{"compound": "Ca2Pt4InSi3", "space_group": "#115", "method": "r2SCAN", "absolute value of the nuclear quadrupole coupling constant of indium [MHz]": 135, "highest nuclear quadrupole resonance frequency of indium [MHz]": 22.5}
{"compound": "Mg3ZrRh4", "space_group": "#123", "method": "r2SCAN", "unscreened Drude plasma energy [eV]": 5.10, "position of the lowest plasmon resonance [eV]": 14.70, "localised surface plasmon Q factor (−ε_1/ε_2) for 633 nm light": 0.08, "fraction of incident sunlight absorbed by an opaque specimen [%]": 40, "luminous transmittance T_lum for a 10 nm thin film [%]": 24, "hyperbolic bandwidth [eV]": 0.00}